First-principles data

LDA gives a (010) slab of Cd₂HgSeTe₂ (Cm) (4.5-Å-thick slab) a CBM depth below vacuum of 3.77 eV.
HSE06 gives the (100) surface of ZrPbO4 (I41md) (10.4 Å film) a CBM depth below vacuum of 6.07 eV.
HSEsol gives a film, in (001) orientation, of NaP (ca. 10 Å thick) a CBM depth below vacuum of 1.23 eV.
WC predicts that the (100) surface of MgHgTe2 (Pmn21) (4.6 Å film) has a CBM depth below vacuum of 3.18 eV.
r2SCAN predicts that a (010) film of Sr2Zn3O5 (about 8 Å thick (on the ordered crystal's own axes), with Hg for the outermost Zn) has a CBM depth below vacuum of 3.62 eV.
SG4 gives a (100) slab of ordered Zr₀.₇₅Ti₀.₂₅O₂ (Cmmm) (10.1-Å-thick slab) a CBM depth below vacuum of 4.59 eV.
PBEsol+D3 predicts that a (100) slab of GeO₂ (Pnma) (9.7-Å-thick slab) has a CBM depth below vacuum of 4.23 eV.
PBEsol predicts that the (11-20) surface of ZnAlAsS (R3m) (5.9 Å film) has a CBM depth below vacuum of 4.53 eV.